ωB97X-D3(BJ) predicts that gaseous Sb(SiMe3) (name: (trimethylsilyl)antimony) has a d(Sb–Si) of 2.541 Å.

PBE0-D3(BJ) gives gaseous Sb(SiMe3)3 a Sb-Si bond length (central atom to ligand) of 2.568 Å, a q_IAO of the central Sb of -0.20 e and a q_Bader(Sb), central atom of -0.45 e.